DFT results

NH$_2$* on Ru(0001) bearing 1.9 pre-adsorbed N,N′-dimethylacetamidinate (Me-amd) ligands per nm², 1.59 nm² cell, Me-amd: N,N'-dimethylacetamidinate by optB88-vdW//rev-vdW-DF2 (remark: the same calculation in rev-vdW-DF2 missed its lab check on clean surfaces) → formation energy (reference species: NH$_3$(g), H$_2$(g)) -0.59 eV
CHOH adsorbed on Rh(111) precovered with 1.3 hfac per nm², 1.57 nm² cell, hfac: hexafluoroacetylacetonate by r2SCAN+rVV10//rev-vdW-DF2 (remark: the same calculation in rev-vdW-DF2 missed its lab check on clean surfaces; the slab's lower magnetic state isn't used) → formation energy taking CH$_4$(g), H$_2$O(g) and H$_2$(g) as reference states 1.00 eV
interstitial H near the interface of SiO2 on the polar faces of GaN, 1.8 Å into the amorphous SiO2 from interface 1, the Ga face, (0001), of GaN against SiO2, bonded to 1 O at charge +1, bonded to 1 Si at charge -1, Fermi level at the VBM of GaN, against H2 molecules by HISS (remark: one site in one model; includes a wider rearrangement of the stack; the H stays a proton, with its electrons on the stack's own atoms; not checked against measurements) → E$_f$ (q = 0) 1.58 eV
NH2 adsorbed on Mo(321) precovered with 2.7 CH2CHCH2 per nm², 1.11 nm² cell by r2SCAN+rVV10//rev-vdW-DF2 (remark: the same calculation in rev-vdW-DF2 missed its lab check on clean surfaces) → formation energy (reference species: NH$_3$(g), H$_2$(g)) -1.46 eV, ΔE$_{ads}$ relative to the clean surface (positive = weaker adsorption) 0.41 eV